DFT results

At the r2SCAN+SOC level, PdPt₃Hf₂ (space group No. 99) shows a D(E) averaged from about 0.2 eV below to about 0.2 eV above EF of 0.569 states/eV per atom.

According to DFT-r2SCAN, Ca on the Ta site (Ca_Ta) in gamma′-Co₃Ta (1 in 8) has a unit-cell parameter a of 3.617 Å, a ⟨d⟩ from the doped site to its 12 NNs of 2.628 Å and a ΔV/V (per-atom volumes) of 1.375 %.

At the DFT-r2SCAN level, vanadium on the Ta site in CrB-type tantalum monoboride (1 in 14) shows a substitutional energy of 0.26 eV.

According to HSE12s, a sheet of MoSnSe₃Te (space group No. 6) (2 layers) has a theoretical energy band gap of 0.00 eV.

At the OFR2 level, the (100) surface of Mg3ZnAl (space group C2/m) (10.4 Å film) (remark: doubtful: it includes the strain energy of another functional's geometry) shows a specific surface energy of 0.69 J/m2.

According to DFT-HSE06, a (101)-oriented TaCaGe surface (space group No. 129) (14.3 Å film) has a D(E) averaged from about 0.2 eV below to about 0.2 eV above EF of 0.342 states/eV per atom.

According to DFT-HSE06, InAl2P3 (space group Cc) has a theoretical widest band gap in the vicinity of the Fermi level of 2.314 eV and a theoretical energy separation between the highest filled and lowest empty states of 2.314 eV.

According to vdW-DF3-opt2, a (010)-oriented CoZr₂Si₂ surface (space group No. 12) (7.7 Å film) (remark: doubtful: it includes the strain energy of another functional's geometry) has a specific surface energy of 2.65 J/m2.

According to MACE-MPA-0 (machine-learned potential), a (112̄0)-oriented In₂VZr₃C₂ surface (space group No. 156) (6.5 Å film) has a specific surface energy of 1.77 J/m2.

At the HSE12s level, a (112̄0)-oriented hafnium indium carbide surface (space group No. 160) (9.8 Å film) (remark: doubtful: it includes the strain energy of another functional's geometry) shows a specific surface energy of 2.36 J/m2.

According to PET-OMat-S (machine-learned potential), Pt₄NiRh₃Ag (space group No. 42) has a mean atomic volume of 14.8 A^3/atom.

At the DFT-PBEsol level, Cu substituting for Ni in Fe7Ni2 (space group P-3m1) (1 in 8) shows a D(E) averaged from about 0.4 eV below to about 0.4 eV above EF of 1.091 states/eV per atom, a spin polarisation of the electronic states near the Fermi level of -41.63 %, a net μ_spin per cell of 76.06 μ_B and a highest spin moment of any atom of 2.680 μ_B.

At the DFT-r2SCAN level, a (110)-oriented AlBiTe₃ surface (space group No. 11) (11.1 Å film) shows a theoretical energy band gap of 1.42 eV.

At the PET-OMat-S (machine-learned potential) level, a neutral As vacancy defect (Vac_As) (8-fold site) in Sc₃As₂ (space group No. 62) (40-atom cell, As-rich) shows a ΔEf of 3.91 eV.

According to HSE06+D3(BJ), a neutral Se vacancy defect (Vac_Se) (site 6 of 9) in Pt₄HfSe₉Te (space group No. 156) (45-atom cell, from the pure elements) (remark: doubtful: it includes the strain energy of another functional's geometry) has a ΔEf of 2.59 eV.

According to DFT-PBEsol, Sc2TiO5 (space group Cmcm) has a hole eff. mass (directional harmonic avg.) of 1.379 m_0, a modulus of rigidity (Hill average) of 66.33 GPa, a modulus of elasticity (Hill average) of 176.4 GPa, an isotropic Poisson ratio (VRH) of 0.330 and a longitudinal sound velocity vl (polycrystalline) of 8.445 km/s.

According to DFT-r2SCAN, a (100)-oriented Al₂Y₄O surface (space group No. 139) (6.8 Å film) has a specific surface energy of 1.17 J/m2.

At the DFT-PBEsol level, a (010)-oriented Cu₂MgO₃ surface (space group No. 59) (14.0 Å film) shows a WF of 5.55 eV.

At the DFT-HSE06 level, a (112̄0)-oriented RhFrF₆ surface (space group No. 148) (12.0 Å film) (remark: doubtful: the cell isn't fully relaxed) shows a highest spin moment of any atom of 1.187 μ_B.

At the r2SCAN+SOC level, AuAlSeS (space group Cm) (remark: doubtful) shows a hole eff. mass (directional harmonic avg.) of 0.601 m_0.

According to DFT-r2SCAN, Sn on the Si site (Sn_Si) in a sheet of silicon ditelluride (1 in 8) (remark: doubtful) has an EA of 3.88 eV.

At the DFT-PBEsol level, ordered Cs₀.₅Rb₁.₅GeCl₃Br (space group No. 38) shows a heat of formation of -1.51 eV/atom.

At the r2SCAN+D3(BJ)-ATM level, the (010) surface of In2GaP2As (space group Cm) (4.1 Å film) shows a specific surface energy of 0.65 J/m2.

According to HSEsol, half-Heusler NiMgSb has a D(E) averaged from about 0.4 eV below to about 0.4 eV above EF of 0.357 states/eV per atom.